Computed values

When a neutral Sb vacancy in In3AsSb2 (space group Cm) (30-atom simulation cell) is calculated with PBE, the average outward relaxation of the first-neighbor shell around the defect is -0.106 Å and the largest host-atom relaxation distance is 0.714 Å.